DFT results

| compound | space group | system | functional | energy relative to the unstrained cell [meV/atom] | mean in-plane stress, positive in tension [GPa] |
|---|---|---|---|---|---|
| brookite titanium(IV) oxide | No. 61 | +2.4% biaxial strain parallel to (001) | MACE-MPA-0 (machine-learned potential) | 11.72 | 6.936 |
| AlWMo2 | No. 10 | +1.6% equibiaxial strain in (100), other strain components zero | EAM (force field) | 11.38 | 6.768 |